First-principles data

r2SCAN run on Nb4Ti2Ba7O21 (R-3m, #166) finished: density = 6.14 g/cm³, energy above competing phases = 1 meV/atom, cohesive energy = 6.47 eV/atom
r2SCAN run on La24HfTi11O60 (Pm) finished: density = 5.55 g/cm³, energy above competing phases = 3 meV/atom, cohesive energy = 7.05 eV/atom
r²SCAN+rVV10 run on PbRb2O2 (P-1, #2) finished: density = 5.59 g/cm³, energy above competing phases = -12 meV/atom, cohesive energy = 3.50 eV/atom
optB86b-vdW run on manganese(II) iodide (P-3m1, #164) finished: density = 5.22 g/cm³, energy above competing phases = -129 meV/atom; vs expt.: density = 5.04 g/cm³ (hexagonal, 298 K)
r²SCAN+rVV10 run on PdHgCs2Br6 (I4/mmm, #139) finished: density = 5.26 g/cm³, energy above competing phases = -12 meV/atom, cohesive energy = 2.73 eV/atom
r²SCAN+U run on Mn2CaF6 (I4/mmm, #139) finished: density = 4.01 g/cm³, energy above competing phases = 29 meV/atom
r2SCAN run on Mo17NiN36 (R3m, #160) finished: density = 7.15 g/cm³, energy above competing phases = 107 meV/atom, cohesive energy = 5.36 eV/atom, states at Fermi level = 0.00 per eV per atom
r²SCAN+rVV10 run on Sr2PH (P21/c) finished: density = 3.51 g/cm³, energy above competing phases = 7 meV/atom, cohesive energy = 3.52 eV/atom
r2SCAN run on chalcopyrite ZnSnAs2 (I-42d) finished: density = 5.48 g/cm³, energy above competing phases = -93 meV/atom, cohesive energy = 2.88 eV/atom; vs expt.: density = 5.53 g/cm³ (298 K, pycnometry)
r2SCAN run on GaCo4Fe2Si (P4/mmm, #123) finished: density = 8.23 g/cm³, energy above competing phases = 48 meV/atom, cohesive energy = 4.77 eV/atom, states at Fermi level = 0.19 per eV per atom
r2SCAN run on rock salt thorium monosulfide finished: density = 9.35 g/cm³, energy above competing phases = -123 meV/atom, cohesive energy = 6.46 eV/atom, states at Fermi level = 0.63 per eV per atom; vs expt.: density = 9.5 g/cm³ (cubic, 293 K), cohesive energy = 6.55 eV per atom (heat of atomization)
HSE06 run on Sr16Sc7GaW8O48 (P-1) finished: density = 6.53 g/cm³, energy above competing phases = 18 meV/atom
r2SCAN run on Sc6Se5 (C2/m, #12) finished: density = 4.72 g/cm³, energy above competing phases = 58 meV/atom, cohesive energy = 4.96 eV/atom, states at Fermi level = 0.56 per eV per atom
r2SCAN run on SnIr2Dy2 (P4/mbm, #127) finished: density = 12.99 g/cm³, energy above competing phases = 138 meV/atom, states at Fermi level = 0.58 per eV per atom
r²SCAN+U run on MoY3O7 (C2221, #20) finished: density = 5.48 g/cm³, energy above competing phases = 4 meV/atom
r2SCAN run on CoPd2Pt2 (I4/mmm) finished: density = 15.30 g/cm³, energy above competing phases = -2 meV/atom, cohesive energy = 4.97 eV/atom, states at Fermi level = 0.89 per eV per atom
r2SCAN run on Cd8Si8Sb15S (C2, #5) finished: density = 5.17 g/cm³, energy above competing phases = 110 meV/atom, cohesive energy = 2.71 eV/atom, states at Fermi level = 0.23 per eV per atom
r²SCAN+rVV10 run on cubic potassium aluminate finished: density = 2.58 g/cm³, energy above competing phases = 90 meV/atom, cohesive energy = 5.35 eV/atom
r²SCAN+rVV10 run on Ga2SbP (I-42d, #122) finished: density = 5.08 g/cm³, energy above competing phases = 35 meV/atom, cohesive energy = 3.42 eV/atom
r2SCAN run on InCu2Ca (P63/mmc, #194) finished: density = 5.63 g/cm³, energy above competing phases = 99 meV/atom, cohesive energy = 3.27 eV/atom, states at Fermi level = 0.40 per eV per atom
r2SCAN run on Sn3CoLi2O8 (R-3m, #166) finished: density = 5.52 g/cm³, energy above competing phases = 32 meV/atom, cohesive energy = 4.68 eV/atom
r²SCAN+rVV10 run on GaHg2AgTe4 (I-42m, #121) finished: density = 6.98 g/cm³, energy above competing phases = 3 meV/atom, cohesive energy = 2.44 eV/atom
r2SCAN run on Tl3Dy (Pm-3m, #221) finished: density = 12.26 g/cm³, energy above competing phases = -21 meV/atom, states at Fermi level = 0.47 per eV per atom
r²SCAN+rVV10 run on Ir2BiO6 (P-31m, #162) finished: density = 10.04 g/cm³, energy above competing phases = 84 meV/atom, cohesive energy = 4.85 eV/atom
r²SCAN+rVV10 run on Ga31TiSb24As8 (P1, #1) finished: density = 5.52 g/cm³, energy above competing phases = 47 meV/atom, cohesive energy = 3.21 eV/atom
r²SCAN+rVV10 run on Ca4Mg3Al5 (P63/mmc) finished: density = 2.18 g/cm³, energy above competing phases = 23 meV/atom, cohesive energy = 3.01 eV/atom, states at Fermi level = 0.45 per eV per atom
r2SCAN run on CdAg2SiO4 (I-4, #82) finished: density = 6.56 g/cm³, energy above competing phases = 73 meV/atom, cohesive energy = 4.32 eV/atom
r²SCAN+rVV10 run on V5Mo4Al (C2/m) finished: density = 7.77 g/cm³, energy above competing phases = 69 meV/atom, cohesive energy = 5.36 eV/atom, states at Fermi level = 0.90 per eV per atom
r²SCAN+rVV10 run on MgRb2SiTe4 (I-42m, #121) finished: density = 4.44 g/cm³, energy above competing phases = -21 meV/atom, cohesive energy = 3.17 eV/atom
r²SCAN+rVV10 run on ScVGe (I4/mmm) finished: density = 5.32 g/cm³, energy above competing phases = -11 meV/atom, cohesive energy = 5.12 eV/atom, states at Fermi level = 0.50 per eV per atom
r2SCAN run on Sn2CuCoSc2 (Pmc21, #26) finished: density = 6.62 g/cm³, energy above competing phases = 67 meV/atom, cohesive energy = 4.34 eV/atom, states at Fermi level = 0.27 per eV per atom
r²SCAN+rVV10 run on Rh3Sc (Pm-3m, #221) finished: density = 10.04 g/cm³, cohesive energy = 6.06 eV/atom, states at Fermi level = 0.864 per eV per atom